Calculated properties

| formula | symmetry | case | functional | remark | result |
|---|---|---|---|---|---|
| Ag1 N2 O6 | #14 | - | r²SCAN+rVV10 | - | total magnetic moment per atom 0.11 Bohr magnetons per atom |
| Au1 Ba1 Ge2 Si1 Sr1 | #69 | (001) surface plane, half a layer of Ba termination above 2 Ge | r2SCAN | - | WF 2.27 eV |
| diamond-cubic Si | - | In–vacancy pair moving on the Si sublattice, charge state -1 | RPA+ on r²SCAN's orbitals | In r2SCAN, at the lowest form, the triplet lies only +0.02 eV from the closed shell before it relaxes, and it has a path only in the smaller cell; r2SCAN's gap at that k-point is only 0.46 eV in one structure, and the RPA is unsure at small gaps; this method missed its lab check | migration energy barrier for 3D percolation 2.22 eV |
| B2 Pd13 | #2 | (103) surface plane, B2 Pd13 termination above B2 Pd13 | r2SCAN | - | outward relaxation of surface B atoms relative to the slab center 0.04 Å |